Simulation summary

Compound; Space group; Method; Mean atomic volume [Å3/atom]
Nb3Ru6AlNi2; Immm; DFT-PBEsol; 13.9
Y2TiCu6; P6/mmm; DFT-r2SCAN; 16.5